heavily doped InP (F-43m) with 3.12% substitution of P by Sb ([Sb] = 6.1×10²⁰ cm⁻³), periodically repeated neutral impurity, at the pure host's r2SCAN+rVV10 lattice constants, SOC not included by r2SCAN (remark: not checked against measurements) → number of free carriers each dopant contributes to the host bands 0.00
GaN (P63mc) with Sn on 6.25% of the N sites (2.7×10²¹ cm⁻³), periodic array of neutral dopants, at the undoped r2SCAN lattice, no spin-orbit coupling by HSE06 on r2SCAN geometries (remark: not checked against measurements; one dopant per cell can't show mixed charge states) → number of free carriers each dopant contributes to the host bands 0.00